* LiF(100), ligand transfer F* + MoO2Cl2 → Cl* + MoO2FCl, which hands Cl to a top Li atom (originally bonded to 5 F), 1.18 nm² cell: ωB97M-V//r2SCAN+rVV10 (remark: not checked against measurements) adsorption energy before reaction (negative if bound) -0.62 eV, reaction energy from the separated reactants to the separated products 0.29 eV
* otherwise H-covered Si(001)-2×1 with rebonded SB steps, reaction Ge2H6(g) → Ge2H5* + H* (dissociative adsorption) at the two atoms of the upper terrace's last dimer (bare Si and bare Si), 4.73 nm² cell: RPBE//r2SCAN+rVV10 (remark: not checked against measurements) adsorption energy before reaction (negative if bound) 0.09 eV, reaction energy from separated reactants to product -1.85 eV
* Ge(111) with a full layer of Br, one on each top Ge atom, etch step (*Ge)3GeBr + NH3(g) → (*Ge)3Ge(NH2) + HBr(g) (NH3 replacing Br), cell area 1.25 nm²: r2SCAN+rVV10 (remark: not checked against measurements) adsorption energy before reaction (negative if bound) -0.16 eV
* a-SiO2 with 4.1 F/nm², etch step (*O)2SiF2 + Cl2(g) → (*O)SiClF2 + *OCl (Cl2 breaking the Si-O back bond; once the site has reacted with 1 HF), starting geometry around one Si atom: Si-F bonds of 1.56 and 1.57 Å, Si-O bonds of 1.60 and 1.60 Å, in a cell of 1.45 nm²: rev-vdW-DF2//r2SCAN+rVV10 (remark: not checked against measurements; one patch of a glass that a learned potential made; one site of one small amorphous model; the surface is metastable, as it has a lower form) adsorption energy before reaction (negative if bound) -0.24 eV, reaction energy relative to the separated reactants 1.31 eV, ΔE (separated reactants → product, best site) 0.99 eV
* β-Si3N4(0001) with 6.0 NH2 and 6.0 NH per nm², etch step (*N)2(*NH)SiF + HF(g) → (*N)2SiF2···*NH2 (HF adding across the Si-N back bond (to *NH)), 1.50 nm² cell: r2SCAN+rVV10 (remark: not checked against measurements) adsorption energy before reaction (negative if bound) -0.82 eV, reaction energy relative to the separated reactants 0.11 eV, ΔE (separated reactants → product, best site) 0.05 eV
* H/Si0.5Ge0.5(100)-(2×1) at a coverage of one H on each dimer atom, etch step (*GeH)(*Si)2Si(OH) + H2O(g) → (*GeH)(*Si)Si(OH)2 + *SiH (H2O breaking the Si-Si back bond), scission of the 2.36 Å bond at the Si center initially coordinated by one O (1.66 Å), two Si (2.35, 2.36 Å) and one Ge (2.47 Å), 1.22 nm² cell: RPBE//r2SCAN+rVV10 (remark: not checked against measurements; one random arrangement of the alloy) reactant adsorption energy (negative if bound) -0.14 eV, product energy relative to the separated reactants 0.06 eV
* fluorine-terminated rutile SnO2(110) at 9.3 F nm⁻², ligand transfer F* + HBr → Br* + HF, which hands Br to a top Sn atom (originally bonded to 5 O and 1 F), cell area 1.29 nm²: r2SCAN+rVV10 (remark: not checked against measurements; sensitive to the slab's thickness) adsorption energy before reaction (negative if bound) -0.34 eV, reaction energy from the separated reactants to the separated products -0.37 eV, reaction energy before product desorption, relative to the separated reactants -0.76 eV, ΔE_des of the gaseous product 0.39 eV
* hydroxylated HfO2(-111) (monoclinic) with 2.3 terminal OH, 2.3 bridging OH and 2.3 H2O per square nanometre, reaction O-H* + SiH3(NiPr2) → O-SiH3* + HNiPr2 (first ligand exchange), surface supercell of 1.31 nm²: HSE06-D3(BJ)//r2SCAN+rVV10 (remark: not checked against measurements) adsorption energy before reaction (negative if bound) -0.86 eV, reaction energy from separated reactants to separated products -0.45 eV, energy of reaction from isolated reactants to isolated products, at the best site identified -1.04 eV
* clean InN (10-10), reaction Zn(C2H5)2(g) → ZnC2H5* + C2H5* (dissociative adsorption; ZnC2H5 goes to the N atom and C2H5 to the In atom) at two bonded surface atoms (bare In and bare N), surface supercell of 1.61 nm²: RPBE//r2SCAN+rVV10 (remark: not checked against measurements) adsorption energy before reaction (negative if bound) -0.28 eV, reaction energy from separated reactants to product -1.46 eV
* bare α-Al2O3(1-102), etch step COF2(g) → COF (on 1 Al and 1 O) + F (on 1 Al) (COF2 breaking its C-F bond), 1.22 nm² cell: RPBE//r2SCAN+rVV10 (remark: not checked against measurements) reactant adsorption energy (negative if bound) 0.17 eV, product energy relative to the separated reactants -1.66 eV
* hydroxylated hexagonal La2O3(0001), with 10.0 OH per nm², reaction O-TiCl3* + H2O → O-TiCl2(OH)* + HCl (co-reactant's ligand exchange; following O-H* + TiCl4 → O-TiCl3* + HCl; the grafted Ti is bonded to one O and two OH of the surface), 1.20 nm² cell: ωB97M-V//r2SCAN+rVV10 (remark: not checked against measurements) adsorption energy before reaction (negative if bound) -0.91 eV, reaction energy from separated reactants to separated products 0.51 eV, reaction energy ΔE, separated reactants → adsorbed products (before desorption) 0.01 eV, energy of desorption of the gaseous product 0.50 eV